compound	case	theory	result
second transition state in the aqueous oxidation of the Si-H bond of Si(OSiH3)3-H (a cluster model of silicon's native oxide) by H2SO5	3 further explicit waters, etchant at 1 mol/L, its parts already together, multistep oxidation; at this point: H-O forms, Si-H breaks, O-O breaks and 2 H transfers	B3LYP-D4/C-PCM	Si-H distance (bond to the leaving group) 1.553 Å; magnitude of the imaginary frequency 473 cm-1
TS of the protolysis SiH$_2$Cl$_2$(g) + HBr(g) → SiHBrCl$_2$(g) + H$_2$(g)	on the S = 0 spin surface	ωB97X-D3(BJ)	Si-H distance (breaking bond) 1.68 Å; Si-H Mayer bond order (breaking bond) 0.44; H-Br distance (breaking bond) 1.84 Å; H-Br Mayer bond order (breaking bond) 0.28; Si-Br distance (forming bond) 2.61 Å; Si-Br Mayer bond order (forming bond) 0.64